formula  symmetry  system  functional  remark  result
Fe2Ge (iron germanide)  I4/mmm, #139  -  MACE-MPA-0 (machine-learned potential)  -  G_VRH 55.19 GPa; E_VRH 148.2 GPa; stiffness matrix element C11 179.2 GPa; stiffness matrix element C12 156.0 GPa; stiffness matrix element C13 124.6 GPa; stiffness matrix element C33 253.5 GPa
InBr3  C2/m  sheet, 2 layers  PBEsol+D3(BJ)  -  E_vac − E_CBM 4.5 eV
Rb4CaBr6 (rubidium calcium bromide)  R-3c, #167  neutral rubidium vacancy (VRb) (6-fold site), 44-atom cell, chemical potentials of the pure elements  LDA  doubtful: it includes the strain energy of another functional's geometry  ΔE_f 5.1 eV
AlB2-type MgB2  P6/mmm  Cu substituting for Mg, 12.5% Cu  r2SCAN  -  electronic DOS in a window of about ±0.4 eV centered on the Fermi energy 0.208 states/eV per atom
Ag2In5Sn  Cm  -  optB88-vdW  doubtful: it includes the strain energy of another functional's geometry  E_f 0.1 eV atom⁻¹
intermetallic ZrTiFe2  P4/mmm, #123  -  PBEsol  -  Debye temperature from elastic constants 435.1 K
BaSi7P10  P1, #1  selenium-on-phosphorus substitution (SeP) (site 3 of 10), 1 of 20 replaced  HSE06  -  calculated largest energy gap near the Fermi level 1.185 eV; calculated energy gap between occupied and unoccupied states 0.000 eV
Cd3Hg4ZnTe8 (cadmium mercury zinc telluride)  Pm, #6  neutral cadmium vacancy (VCd) (site 2 of 3), 32-atom cell, chemical potentials of the pure elements  r2SCAN  -  ΔE_f 2.5 eV